{"compound": "H atom adsorbed on the clean Re(0001) surface", "system": "coverage 0.95 per nm²", "method": "rev-vdW-DF2", "shortest bond length between an H atom of the adsorbate and an Re atom of the surface [Å]": 1.95}